First-principles data

TASK run on Al2SbBi in I-42d, (110) surface, 8.8 Å film finished: electron affinity χ = 3.53 eV
r2SCAN+D3(BJ) run on InGa2Te3 in Cm, freestanding sheet, 1-layer finished: electron affinity χ = 3.50 eV
HSE06 run on KSnF3(10-11) in R-3, film thickness 5.3 Å finished: electron affinity χ = 1.09 eV
HSE06 run on K2VBr6(0 0 1) in C2/m, film thickness 11.8 Å finished: electron affinity χ = 5.01 eV
TM run on CsLiCd3O4(0 1 0) in Cm, film thickness 7.5 Å finished: electron affinity χ = 3.36 eV
PBEsol run on RbNbS3(0 1 0) in Cmc2_1, film thickness 6.1 Å finished: electron affinity χ = 4.46 eV
LDA run on Nb3SBr7 in P3m1, freestanding sheet, 1-layer (remark: doubtful) finished: electron affinity χ = 5.33 eV
r2SCAN run on Cd2HgS2Te(1 0 0) in I-4m2, film thickness 4.3 Å finished: electron affinity χ = 4.09 eV
LDA run on ZrF4, sheet finished: electron affinity χ = 4.52 eV
EV93 run on KMnCl3(0 0 1) in P2_1/m, film thickness 8.0 Å (remark: not the ground state) finished: electron affinity χ = 2.87 eV
HSEsol run on Mg2HgZnSe4 in I-42m, (100) surface, 5.9 Å film finished: electron affinity χ = 4.85 eV
LDA run on IrSbTe(0 0 1) in P2_13, film thickness 12.8 Å finished: electron affinity χ = 4.68 eV
PBEsol run on ordered WS1.5Te0.5, Se_S (site 2 of 3) in a sheet, 16.7% Se substitution (remark: doubtful) finished: electron affinity χ = 4.29 eV
r2SCAN run on FrAgS(1 0 0) in Cmcm, film thickness 10.7 Å finished: electron affinity χ = 2.16 eV
HSE12 run on Cs2KCrBr6(1 1 0) in Fm-3m, film thickness 15.7 Å finished: electron affinity χ = 3.68 eV
PBEsol run on Ag3Zn2F8 in C2/m, (110) surface, 11.1 Å film finished: electron affinity χ = 6.98 eV
PBEsol run on ScBiO3 in P21/c, (100) surface, 13.0 Å film finished: electron affinity χ = 2.95 eV
SCAN+rVV10 run on AcAt3 in P63/m, (0001) surface, 12.3 Å film finished: electron affinity χ = 3.11 eV
WC run on Ga5N2As2Sb in R3m, (11-20) surface, 5.6 Å film finished: electron affinity χ = 4.36 eV
HSE06 run on chalcopyrite GaAs0.5Sb0.5(1 1 0), film thickness 8.4 Å finished: electron affinity χ = 3.69 eV
PBEsol run on GaAlN2, (010) film, about 8 Å thick, with B for the outermost Ga finished: electron affinity χ = 4.03 eV
HSE06 run on baryte (BaSO4), (1 0 0) facet, film thickness 4.4 Å finished: electron affinity χ = 1.19 eV
HSE12 run on Y3Sc2InN6(1 0 0) in C2/m, film thickness 10.0 Å finished: electron affinity χ = 1.77 eV
LDA run on HgZn3S4 in P3m1, (11-20) surface, 3.9 Å film finished: electron affinity χ = 3.74 eV